Simulation summary

When the etch step (*Ge)GeCl3 → *GeCl + GeCl2(g) (GeCl2 leaving; once the site has reacted with 2 Cl2) on Si0.5Ge0.5(100)-(2×1) with one Cl per dimer atom (at a site where one Ge atom starts bonded to Cl at 2.17, Cl at 2.17, Cl at 2.18, Ge at 2.57 Å, 1.22 nm² cell) is calculated with rev-vdW-DF2//r2SCAN+rVV10 (remark: r2SCAN+rVV10 missed its lab check on barriers; a lower path may exist; includes the strain of a crowded layer; one random arrangement of the alloy), the barrier height is 0.28 eV, the reverse reaction barrier with the products still adsorbed is 0.76 eV and the overall activation barrier including product desorption (maximum energy increase from any state to a subsequent one) is 0.45 eV.

We ran harmonic transition-state theory on optB88-vdW//rev-vdW-DF2 on the reaction CNH* → CN* + H* on Si-terminated ZrSi2(021) (axes c < a < b) (remark: the same calculation in rev-vdW-DF2 missed its lab check on barriers) and found that its 200 °C forward rate constant, log10(k/s⁻¹) is 7.4, its 300 °C forward rate constant, log10(k/s⁻¹) is 8.5, its 400 °C forward rate constant, log10(k/s⁻¹) is 9.4 and its log10(k_rev/s⁻¹) at 300 °C, per site at unit coverages is 2.2.

We ran transition-state theory on optB88-vdW//r2SCAN+rVV10 on the reaction [C6H6N]* + Ru(cymene)(chd) → [C6H6N]Ru(cymene)* + chd (Ru(cymene)(chd) = (1,3-cyclohexadiene)(p-cymene)ruthenium) at a full inhibitor layer of aniline (bound by aniline → C6H6N* + ½ H2; 1.9 per nm²) on bare ruthenium(0001) (1.57 nm² cell, gas at 10 Pa) (remark: not checked against measurements; from a constrained structure, not a true saddle; with estimated vibrations) and found that its common logarithm of the forward reaction rate coefficient (per second, from the adsorbed state) at 250 °C is -7.4.

When an O atom (in CH3O3S; bonded to S, and to La of the surface; accepting an H bond from O) of the adsorbed product of the step OH* + MeSO3H → O3SMe* + H2O on hydroxylated hexagonal La2O3(0001), with 10.0 OH per nm² (coverage 0.83 per nm²) is calculated with PBEsol ΔSCF on r2SCAN+rVV10 geometries (remark: not checked against measurements; one of several forms of this termination; the surface is metastable, as it has a lower form; the product may have lower forms; a little less sure, as it converged slowly), the ΔEB(O 1s) vs. S-bound O in CH3SO3H(g) is -2.34 eV.

When AlN (wurtzite), La content 16.7% of cation sites ((0001) film at -2% biaxial strain, one quasi-random Al40La8N48 cell) is calculated with HSE06 on r2SCAN+rVV10 geometries (remark: this method missed its lab check), the computed electronic band gap (counting any defect levels) is 3.63 eV.

We ran optB88-vdW//rev-vdW-DF2 on the reaction Rh(C2H4)2Cp(g) + 5/4 CH3CH2OH(g) → Rh(s) + 5/4 CH2CO(g) + 9/2 C2H4(g) (remark: this method missed its lab check, putting depositions too far uphill) and found that its reaction energy (electronic) is 2.72 eV, its thermodynamic driving force as ΔG of reaction at 200 °C, each gas at 1 bar is -0.38 eV, its thermodynamic driving force as ΔG of reaction at 300 °C, each gas at 1 bar is -0.95 eV and its thermodynamic driving force as ΔG of reaction at 400 °C, each gas at 1 bar is -1.52 eV.

We ran r2SCAN+rVV10 on adsorbed GaCl3 on hydroxylated anatase-TiO2(001), 4.7 terminal OH/nm² (coverage 0.78 per nm², intact) (remark: not checked against measurements; the real surface's reconstruction is left out; counts from the monomer, though the vapour can be largely dimers) and found that its adsorption energy E_ads (negative = exothermic) is -1.75 eV.

We ran ωB97M-V//ωB97X-D3(BJ) on the formation of the AsCl⁺/Cl⁻ ion pair in electron collisions with free AsCl2 molecules (remark: not checked against measurements) and found that its thermodynamic threshold (T = 0 K) is 8.46 eV.

When the etch step (*NH)2(*O)SiF + HF(g) + H2O(g) → (*NH)2SiF2 + *OH + H2O(g) (HF breaking the Si-O back bond, with H2O as the proton's relay) on amorphous Si2N2O with 1.7 NH2, 3.4 OH and 3.4 NH per nm² (at the Si that starts bonded to F at 1.59, O at 1.64, N at 1.69 and N at 1.71 Å, whose 1.64 Å bond breaks, 1.18 nm² cell) is calculated with HSE06-D3(BJ)//r2SCAN+rVV10 (remark: one patch of a glass that a learned potential made; one site of one small amorphous model; the surface is metastable, as it has a lower form), the computed energy gap Eg of the thin slab with its surface states prior to the reaction is 5.19 eV, the highest occupied level of the slab relative to the vacuum level before reaction is -6.20 eV, the slab conduction band minimum (CBM) including surface states, relative to vacuum, before reaction is -1.01 eV and the computed energy gap Eg of the thin slab with its surface states at the transition state is 4.94 eV.

When interstitial H near the interface of monoclinic HfO2(001) on amorphous SiO2 (6.3 Å into the amorphous SiO2 from interface 1, bonded to 1 O at charge +1, bonded to 1 Si at charge -1) is calculated with r2SCAN (remark: one site in one model; a metastable level in HSE06; its depth differs with its charge; the same calculation in HSE06 missed its lab check), the Fermi level above the monoclinic HfO2 VBM at which charge states 0 and -1 have equal formation energy is 2.51 eV.

When one CH4 molecule in amorphous-phase Si4O5N2 (at one cell's bottleneck, in a ring of 6 Si, 1 N and 5 O atoms, centred 1.97 Å from the nearest atom of the undisturbed glass, closest contact H to N 2.04 Å) is calculated with transition-state theory on r2SCAN+rVV10 (remark: not checked against measurements; a learned potential made the glass; uncertain by an order of magnitude or more; a real film may be far more permeable), the base-10 logarithm of the gas permeability of that cell in mol/(m·s·Pa) at 25 °C in the dilute limit is -65.3, the base-10 logarithm of the gas permeability of that cell in mol/(m·s·Pa) at 200 °C in the dilute limit is -46.8, the base-10 logarithm of the gas permeability of that cell in mol/(m·s·Pa) at 400 °C in the dilute limit is -37.4 and the base-10 logarithm of the gas permeability of that cell in mol/(m·s·Pa) at 900 °C in the dilute limit is -27.8.

When the breaking of the Ge-O bond in a cluster model of GeO2, GeF3-OGe(OH)3, on reaction with HF in the aqueous phase (3 further explicit waters, etchant at 1 mol/L, associative path) is calculated with ωB97M-V/SMD//B3LYP-D4 (remark: this method missed its lab check), the ΔG of the reactant complex vs. separated reactants (25 °C) is 19.1 kJ mol⁻¹, the free energy of intermediate 1 (adduct) at 25 °C with respect to the separated reactants is -40.0 kJ mol⁻¹, the Gibbs energy at 25 °C of the second transition state, where the germanium–oxygen bond forms, referenced to infinitely separated reactants is -25.3 kJ mol⁻¹, the G(INT2, adduct) − G(separated reactants) at 25 °C is -44.8 kJ mol⁻¹, the relative Gibbs energy of intermediate 3 (adduct, 25 °C, separated reactants = 0) is -53.1 kJ mol⁻¹ and the Gibbs free energy of the fourth intermediate (adduct) relative to the separated reactants at 25 °C is -39.1 kJ mol⁻¹.

We ran LAK on r2SCAN geometries on an O atom (bonded to 2 In and 1 Ga; to 3 In and 1 Ga without the defect; 3.30 Å from the defect) at interstitial H (charge -1; as a hydroxyl; nearest metals Zn at 2.4 Å, Ga at 2.7 Å, In at 2.8 Å, In at 2.9 Å and Zn at 3.3 Å) in InGaZnO4 with an amorphous structure (remark: such values missed their lab check; a learned potential made the glass; metals trap two of the electrons, and in HSE06 such forms are almost never as stable as charge +1; includes a lasting rearrangement of the glass) and found that its ¹⁷O quadrupolar coupling constant C_Q is 3.87 MHz.

We ran r2SCAN with spin–orbit coupling on cubic Y6Pt13Ga4 (Im-3m) (r2SCAN structure) and found that its ρ₀λ product (constant mean free path approximation) is 35.3 ×10⁻¹⁶ Ω m².

We ran r2SCAN + harmonic transition-state theory on rescaled RPBE geometries and vibrations on B_i diffusion in hexagonal Co (P63/mmc) (ferromagnetic, in the fastest direction, within the (001) plane, under 1 bar each of B2H6 and H2, as if the solution stayed dilute and no compound formed) (remark: the same calculation in RPBE missed its lab check on diffusivities; this functional tends to overestimate metals' moments; beyond the dilute limit, so only a formal value) and found that its log10 P (permeability in atoms/m/s, T = 400 °C) is 15.6 and its log10 P (permeability in atoms/m/s, T = 800 °C) is 20.5.

We ran r2SCAN on L12 Cu3Au (Pm-3m) (remark: not checked against measurements) and found that its spin-summed Fermi surface area is 33.2 Å⁻², its average carrier speed at the Fermi level is 10.8 ×10⁵ m/s and its density of states at the Fermi level is 0.268 states/(eV atom).

We ran HSE06-D3(BJ)//r2SCAN+rVV10 on the etch step HBr(g) → Br (on 1 Ge) + H (on 1 O) (HBr splitting its H-Br bond, starting over Ge and O) on clean rutile-type GeO2(110) (1.07 nm² cell) (remark: sensitive to the slab's thickness) and found that its computed energy gap Eg of the thin slab with its surface states prior to the reaction is 3.49 eV, its highest occupied level of the slab relative to the vacuum level before reaction is -9.17 eV, its slab conduction band minimum (CBM) including surface states, relative to vacuum, before reaction is -5.68 eV and its computed thin-slab band gap including surface states with the products adsorbed is 3.07 eV.

We ran LC-ωPBE-D3(BJ)/SMD//B3LYP-D4 on the wet-etch reaction in which aqueous HF2⁻ breaks the Si-Si bond of silicon modeled as a Si(OH)3-SiH3 cluster (3 further explicit waters, etchant at 1 mol/L, associative path) (remark: this method missed its lab check) and found that its ΔG of the reactant complex vs. separated reactants (25 °C) is 14.1 kJ mol⁻¹, its free energy of the Si–F bond-forming transition state TS1 relative to the isolated reactants at 25 °C is 53.9 kJ mol⁻¹, its ΔG of the adduct intermediate with respect to the separate reactants at 25 °C is 34.8 kJ mol⁻¹, its ΔG(separated reactants → TS2) at 25 °C (H transfer with Si–Si bond breaking) is 69.6 kJ mol⁻¹ and its Gibbs energy ΔG of the post-reactive complex relative to the reactants at infinite separation (25 °C) is -106.0 kJ mol⁻¹.

When D513 Ni2Al3(11-20) with one adsorbed N atom per cell (135 Å² surface cell) is calculated with r2SCAN + Boltzmann transport (remark: this method missed its lab check on pure metals), the diffuse scattering fraction 1 - p (0 for specular scattering) is 0.431, the resistivity size-effect coefficient per surface, Δρ × t, thick-film limit, average over current directions is 13.10 μΩ cm nm, the resistivity increase due to surface scattering times film thickness, per surface, for thick films carrying current along [0001] is 15.21 μΩ cm nm, the resistivity increase due to surface scattering times film thickness, per surface, for thick films carrying current along [1-100] is 10.98 μΩ cm nm, the diffuse scattering cross-section per defect, σ_diff is 46.8 Å² and the Δ(ρt) relative to the clean surface, per defect per nm² is 14.24 μΩ cm nm.

We ran r2SCAN+rVV10//rev-vdW-DF2 on the reaction CH3CH* → CH2CH* + H* on Mo(110) (remark: not checked against measurements) and found that its reaction energy at infinite separation of the adsorbed species is -0.75 eV.

When the reaction CoH(tmeda)Cl* + H* → Co(tmeda)Cl* + H2* on Al/Co-terminated CoAl(110) (tmeda: tetramethylethylenediamine) is calculated with rev-vdW-DF2 (remark: this method missed its lab check; the program warned about an electronic state), the activation barrier from reactants adsorbed at infinite separation is 1.79 eV.

When the gas-phase reaction Si(NEtMe)(OMe)3 → Si(NHMe)(OMe)3 + C2H4 is calculated with PBE0-D3(BJ), the magnitude of the imaginary vibrational frequency at the first-order saddle point is 807 1/cm, the breaking C-H bond length in the transition state is 1.770 Å, the breaking N-C bond length in the transition state is 1.578 Å and the transition-state N-H bond length (bond being formed) is 1.123 Å.

When C on Al's site next to Mg on Al's site in α-Al2O3 (R-3c) (charge 0, atom: C with 3 O at 1.28 to 1.32 Å, part of the defect) is calculated with PBEsol ΔSCF on r2SCAN geometries (remark: such values missed their lab check; less sure, as charge may have moved towards the hole), the ΔEB(C 1s) relative to C_Al (q = +1) is -0.43 eV.

We ran PBE0-D3(BJ)/SMD//B3LYP-D4 with no outer waters on the aqueous conversion of [Ga(C4H5NO4)(H2O)3]⁺ (octahedral, singlet, ligand bound by 1 amine N and 2 carboxyl O) to [Ga(C4H6NO4)(OH)(H2O)3]⁺ (octahedral, singlet, ligand bound by 1 amine N and 1 carboxyl O, protonated at carboxyl O) (balanced by liquid water; ligand, in any protonation state: iminodiacetate) (remark: not checked against measurements) and found that its standard Gibbs energy change (ΔG°, 25 °C) is 41.3 kJ mol⁻¹.